Simulation summary

r2SCAN shifted to the HSE06 gap gives Na2Cu(OH)4 in Pna21 a long-wavelength refractive index of 1.63, an ε_inf of 2.65, a 589 nm refractive index of 1.66, a Δn (long-wavelength limit) of 0.003, a birefringence value (Δn) at λ = 589 nm of 0.008 and a νd of 29.

r2SCAN+rVV10 shifted to the HSE06 gap predicts that C31H34Co3O6P3 in P1, no. 1 has a long-wavelength refractive index of 1.87, an ε_inf of 3.51, a 589 nm refractive index of 1.95, a Δn (long-wavelength limit) of 0.045, a birefringence value (Δn) at λ = 589 nm of 0.030 and a νd of 12.

r2SCAN shifted to the HSE06 gap gives CuBa2F6 in I4/mmm, no. 139 a long-wavelength refractive index of 1.57, an ε_inf of 2.47, a 589 nm refractive index of 1.59, a Δn (long-wavelength limit) of 0.040, a birefringence value (Δn) at λ = 589 nm of 0.056 and a νd of 45.

r2SCAN+rVV10 shifted to the HSE06 gap predicts that Cs2SeI2Br4 in I4/mmm, no. 139 has a long-wavelength refractive index of 3.81, an ε_inf of 14.5, a Δn (long-wavelength limit) of 3.345, a birefringence value (Δn) at λ = 589 nm of 2.063, a direct absorption edge (α = 1 μm⁻¹) of 0.95 eV and a computed E_onset − Eg of 0.00 eV.

r2SCAN+rVV10 shifted to the HSE06 gap gives ZrHg3Se2Br6 in P2_1/c, no. 14 a long-wavelength refractive index of 2.35, an ε_inf of 5.52, a 589 nm refractive index of 2.51, a Δn (long-wavelength limit) of 0.112, a birefringence value (Δn) at λ = 589 nm of 0.136 and a νd of 10.

r2SCAN+U+rVV10 shifted to the HSE06 gap gives Cs2CoBr2F2 in C2/m a long-wavelength refractive index of 1.70, an ε_inf of 2.88, a 589 nm refractive index of 1.72, a Δn (long-wavelength limit) of 0.061, a birefringence value (Δn) at λ = 589 nm of 0.069 and a νd of 43.

r2SCAN shifted to the HSE06 gap+SOC gives PbLi2SiSe3S in Cm, no. 8 a long-wavelength refractive index of 2.73, an ε_inf of 7.46, a 589 nm refractive index of 3.24, a Δn (long-wavelength limit) of 0.212, a birefringence value (Δn) at λ = 589 nm of 0.428 and a direct absorption edge (α = 1 μm⁻¹) of 1.86 eV.

r2SCAN shifted to the HSE06 gap gives RhPmTeO6 in P-31c, no. 163 a long-wavelength refractive index of 2.06, an ε_inf of 4.23, a 589 nm refractive index of 2.11, a Δn (long-wavelength limit) of 0.132, a birefringence value (Δn) at λ = 589 nm of 0.151 and a νd of 28.

r2SCAN shifted to the HSE06 gap predicts that La3B2N5 in P2_1/c, no. 14 has a long-wavelength refractive index of 2.54, an ε_inf of 6.46, a 589 nm refractive index of 2.73, a Δn (long-wavelength limit) of 0.057, a birefringence value (Δn) at λ = 589 nm of 0.088 and a direct absorption edge (α = 1 μm⁻¹) of 2.45 eV.

r2SCAN shifted to the HSE06 gap gives SnPdLi4O6 in C2, no. 5 a long-wavelength refractive index of 2.13, an ε_inf of 4.53, a 589 nm refractive index of 2.21, a Δn (long-wavelength limit) of 0.100, a birefringence value (Δn) at λ = 589 nm of 0.118 and a νd of 17.

r2SCAN shifted to the HSE06 gap predicts that ZnCa3O4 in P4/mmm, no. 123 has a long-wavelength refractive index of 1.91, an ε_inf of 3.65, a 589 nm refractive index of 1.95, a Δn (long-wavelength limit) of 0.003, a birefringence value (Δn) at λ = 589 nm of 0.000 and a νd of 32.

r2SCAN+rVV10 shifted to the HSE06 gap gives RbAsBr4 in Cmcm, no. 63 a long-wavelength refractive index of 2.70, an ε_inf of 7.29, a 589 nm refractive index of 2.24, a Δn (long-wavelength limit) of 1.186, a birefringence value (Δn) at λ = 589 nm of 0.077 and a direct absorption edge (α = 1 μm⁻¹) of 1.11 eV.

r2SCAN+U shifted to the HSE06 gap predicts that SnCeLiCl6 in P-31c, no. 163 has a long-wavelength refractive index of 1.79, an ε_inf of 3.21, a 589 nm refractive index of 1.82, a Δn (long-wavelength limit) of 0.015, a birefringence value (Δn) at λ = 589 nm of 0.015 and a νd of 36.

r2SCAN shifted to the HSE06 gap gives LiCl·H2O in Cmcm, no. 63 a long-wavelength refractive index of 1.61, an ε_inf of 2.59, a 589 nm refractive index of 1.63, a Δn (long-wavelength limit) of 0.029, a birefringence value (Δn) at λ = 589 nm of 0.029 and a νd of 56. Experimentally, LiCl(H2O) (tetragonal, P42/nmc) has a refractive index of 1.63 (at 589 nm).

r2SCAN shifted to the HSE06 gap gives Bi2NaSb3O11 in Pn-3, no. 201 a long-wavelength refractive index of 2.06, an ε_inf of 4.25, a 589 nm refractive index of 2.11, a νd of 30, a direct absorption edge (α = 1 μm⁻¹) of 4.48 eV and a computed E_onset − Eg of 0.26 eV.

r2SCAN shifted to the HSE06 gap gives Ga(SO4)F in C2/c a long-wavelength refractive index of 1.63, an ε_inf of 2.64, a 589 nm refractive index of 1.64, a Δn (long-wavelength limit) of 0.017, a birefringence value (Δn) at λ = 589 nm of 0.019 and a νd of 82.